{"formula": "MoCl5 adsorbed on Si-terminated tetragonal MoSi2(112) precovered with 5.6 I per nm²", "case": "1.24 nm² cell", "xc": "optB88-vdW//rev-vdW-DF2", "remark": "the same calculation in rev-vdW-DF2 missed its lab check on clean surfaces; the surface itself rearranges; the layer rearranges into a higher form than its reference, and a lower one may exist; an adsorbed state may be short-lived; the search may have missed a lower arrangement of the layer; it binds differently on the clean surface", "ΔE_ads relative to the clean surface (positive = weaker adsorption) [eV]": 2.19}